Calculated properties

Crystal & System & Theory & Remark & Result \\
\hline
NH2 adsorbed on H-terminated Si(110), with one H on each top Si atom & molecular adsorption, coverage 0.80 nm⁻² & r²SCAN+rVV10 & not checked against measurements; at best metastable, as a reacted form is lower in r2SCAN+rVV10; a bond of the surface opens & binding energy to the surface (negative if bound) -1.39 eV \\
H2S adsorbed on monolayer MoS2 (freestanding) & molecular adsorption, coverage 0.72 nm⁻² & ωB97M-V//r²SCAN+rVV10 & not checked against measurements & binding energy to the surface (negative if bound) -0.19 eV \\
clean amorphous InGaZnO4 with adsorbed InCl3 & molecular adsorption, coverage 0.86 nm⁻² & rev-vdW-DF2//r²SCAN+rVV10 & not checked against measurements; one small patch, and a learned potential made the glass; counts from the monomer, though the vapour can be largely dimers & binding energy to the surface (negative if bound) -2.91 eV \\
Mo(NMe2)4 adsorbed on α-cristobalite SiO2(101) with 2.4 OSiMe3 and 2.4 OH per nm² & coverage 0.61 per nm², intact & rev-vdW-DF2//r²SCAN+rVV10 & not checked against measurements; one of several forms of this termination & binding energy to the surface (negative if bound) -0.55 eV \\
atomic Cl adsorbed on Ni/Si-terminated NiSi(111) precovered with 3.5 Cl per nm² & cell cross-section 1.16 nm^2 & RPBE//rev-vdW-DF2 & the same calculation in rev-vdW-DF2 missed its lab check on clean surfaces & ΔE_ads (negative for stable adsorption) -2.79 eV; adsorption energy penalty vs. the clean surface (positive = weaker binding) 0.65 eV \\
MeOH adsorbed on hydroxylated monoclinic HfO2(-111), with 2.3 terminal OH, 2.3 bridging OH and 2.3 H2O per nm² & coverage 0.76 per nm², intact & RPBE-D3//r²SCAN+rVV10 & not checked against measurements & binding energy to the surface (negative if bound) -0.90 eV \\
Mo((CH3)3CN)2(N(CH3)2)2 adsorbed on Mo(110) precovered with 3.4 C2H5 per nm² & cell cross-section 1.75 nm^2 & optB88-vdW//rev-vdW-DF2 & the same calculation in rev-vdW-DF2 missed its lab check on clean surfaces; the layer rearranges into a higher form than its reference, and a lower one may exist & ΔE_ads (negative for stable adsorption) -2.59 eV; adsorption energy penalty vs. the clean surface (positive = weaker binding) 2.10 eV \\
ClF3 adsorbed on amorphous Al2O3 with 7.2 F per nm² & coverage 0.90 per nm², intact & r²SCAN+rVV10 & not checked against measurements; partly dissociated, with a bond stretched by over 18%; one small patch, and a learned potential made the glass; the surface is metastable, as it has a lower form; a bond of the surface opens & binding energy to the surface (negative if bound) -1.50 eV \\
RuO3 adsorbed on Ru(0001) already carrying 7.9 CO adsorbates per square nanometre & cell cross-section 1.02 nm^2 & rev-vdW-DF2 & this method missed its lab check on clean surfaces & ΔE_ads (negative for stable adsorption) -3.98 eV; adsorption energy penalty vs. the clean surface (positive = weaker binding) 0.95 eV \\
atomic Cl adsorbed on amorphous Si3N4 with 4.3 F and 4.3 NH per nm² & coverage 0.86 per nm² & rev-vdW-DF2//r²SCAN+rVV10 & not checked against measurements; one small patch, and a learned potential made the glass; the surface is metastable, as it has a lower form; a bond of the surface opens & binding energy to the surface (negative if bound) -2.28 eV; E(adsorbate/surface) − E(surface) − ½E(Cl2) -0.86 eV \\
AlCl3 adsorbed on the clean Ni(100) surface & molecular adsorption, coverage 1.04 nm⁻² & r²SCAN+rVV10 & this method missed its lab check; counts from the monomer, though the vapour can be largely dimers; at best metastable, as a reacted form is lower in r2SCAN+rVV10 & binding energy to the surface (negative if bound) -2.68 eV \\
H2O adsorbed on Ge(100)-(2×1), with one SH and one H on each dimer, and every SH on the same side of the row & coverage 0.78 per nm², intact & r²SCAN+rVV10 & not checked against measurements & binding energy to the surface (negative if bound) -0.47 eV \\
N2O adsorbed on the clean Ir(111) surface & molecular adsorption, coverage 0.98 nm⁻² & rev-vdW-DF2 & the same calculation in r2SCAN+rVV10 missed its lab check; at best metastable, as a reacted form is lower in r2SCAN+rVV10 & binding energy to the surface (negative if bound) -0.48 eV \\
atomic S adsorbed on bare C54-TiSi2(001) & coverage 0.64 per nm² & rev-vdW-DF2 & not checked against measurements; the thin slab distorts; the surface is metastable, as it has a lower form & binding energy to the surface (negative if bound) -5.41 eV \\
In(NMe2)3 adsorbed on bare β-Ga2O3(010) & molecular adsorption, coverage 0.73 nm⁻² & ωB97M-V//r²SCAN+rVV10 & not checked against measurements; counts from the monomer, though the vapour can be largely dimers; the surface is metastable, as it has a lower form & binding energy to the surface (negative if bound) -6.03 eV \\
(2,4-dimethylpentadienyl)(ethylcyclopentadienyl)ruthenium adsorbed on bare α-MoO3(010) & molecular adsorption, coverage 0.77 nm⁻² & rev-vdW-DF2//r²SCAN+rVV10 & not checked against measurements; electrons probably enter the slab's conduction band, so it's sensitive to the cell and method & binding energy to the surface (negative if bound) -1.10 eV \\
CF2CCHCCF adsorbed on Al-terminated θ-CuAl2(001) & - & optB88-vdW//rev-vdW-DF2 & the same calculation in rev-vdW-DF2 missed its lab check & ΔE_ads (negative for stable adsorption) -4.67 eV; E_form (ref. HF(g), CH4(g), H2(g)) 7.82 eV \\
SiCl4/Cl/Si0.5Ge0.5(100)-(2×1) with 1 ML Cl, i.e. one Cl per surface dimer atom & molecular adsorption, coverage 0.82 nm⁻² & rev-vdW-DF2//r²SCAN+rVV10 & not checked against measurements; one random arrangement of the alloy & binding energy to the surface (negative if bound) -0.26 eV \\
CF4 + clean bixbyite In2O3(111) system & molecular adsorption, coverage 0.56 nm⁻² & rev-vdW-DF2//r²SCAN+rVV10 & not checked against measurements & binding energy to the surface (negative if bound) -0.19 eV \\
NH3(ads) on Al3Sc(111) with Al/Sc termination & - & RPBE//rev-vdW-DF2 & the same calculation in rev-vdW-DF2 missed its lab check & ΔE_ads (negative for stable adsorption) -0.65 eV \\
aniline adsorbed on bare wurtzite ZnO(10-10) & molecular adsorption, coverage 0.75 nm⁻² & RPBE-D3//r²SCAN+rVV10 & - & binding energy to the surface (negative if bound) -1.78 eV \\
Al(C2H5)2F on the Al-terminated (110) surface of Al3Ti & - & rev-vdW-DF2 & this method missed its lab check; some starts fell apart, so it may be short-lived & ΔE_ads (negative for stable adsorption) -1.39 eV; E_form using solid Al and CH4, HF and H2 gases as references 0.12 eV \\
H2S adsorbed on the clean Cu(100) surface & molecular adsorption, coverage 0.99 nm⁻² & RPA@PBEsol//r²SCAN+rVV10 & this method missed its lab check & binding energy to the surface (negative if bound) -0.37 eV \\
N2O adsorbed on a free monolayer of h-BN & coverage 0.74 per nm², intact & ωB97M-V//r²SCAN+rVV10 & not checked against measurements & binding energy to the surface (negative if bound) -0.19 eV \\
SiHBr3 on the Si-terminated (10-12) surface of TaSi2 & - & rev-vdW-DF2 & this method missed its lab check & ΔE_ads (negative for stable adsorption) -0.50 eV; E_form (ref. HBr(g), SiH4(g), H2(g)) -2.79 eV \\
HCl on the fluorinated rutile TiO2(110) surface carrying 5.2 terminal and 5.2 bridging F atoms per nm² & molecular adsorption, coverage 0.87 nm⁻² & r²SCAN+rVV10 & not checked against measurements; depends on the slab's thickness; the surface is metastable, as it has a lower form & binding energy to the surface (negative if bound) -0.22 eV \\
WF6 adsorbed on AlN(0001) with NH2 on 3/4 of the top Al atoms and NH3 on the remaining 1/4 & molecular adsorption, coverage 1.00 nm⁻² & rev-vdW-DF2//r²SCAN+rVV10 & not checked against measurements; the gap nearly closes, so it's sensitive to the cell and method; the slab has an unscreened polarization field & binding energy to the surface (negative if bound) -0.27 eV \\
C2H6(ads) on TiN(100) with N/Ti termination & - & optB88-vdW//rev-vdW-DF2 & the same calculation in rev-vdW-DF2 missed its lab check & ΔE_ads (negative for stable adsorption) -0.33 eV; energy of formation from CH4(g) and H2(g) 0.38 eV \\
TiCl4 on 4H-SiC(0001) terminated by one H atom per surface Si atom & molecular adsorption, coverage 1.02 nm⁻² & HSE06-D3//r²SCAN+rVV10 & not checked against measurements & binding energy to the surface (negative if bound) -0.50 eV \\
MoOI2 adsorbed on Si-terminated tetragonal MoSi2(112) & - & rev-vdW-DF2 & this method missed its lab check; some starts fell apart, so it may be short-lived & ΔE_ads (negative for stable adsorption) -4.60 eV; E_form using solid Mo and HI, H2O and H2 gases as references -3.65 eV \\
adsorbed RuO2 on Al-terminated RuAl(100) carrying 20.5 pre-adsorbed O per nm² & cell cross-section 1.07 nm^2 & rev-vdW-DF2 & this method missed its lab check on clean surfaces; the surface itself rearranges; the layer rearranges into a higher form than its reference, and a lower one may exist; an adsorbed state may be short-lived; the layer has a lower arrangement that the search missed; may include a further rebuilding of the surface & ΔE_ads (negative for stable adsorption) -1.91 eV; adsorption energy penalty vs. the clean surface (positive = weaker binding) 4.40 eV \\
MoI4 adsorbed on Si-terminated Mo3Si(110) & - & RPBE//rev-vdW-DF2 & the same calculation in rev-vdW-DF2 missed its lab check & ΔE_ads (negative for stable adsorption) -2.04 eV; formation energy, ΔE_form, using solid Mo, HI gas and H2 gas as references -3.17 eV \\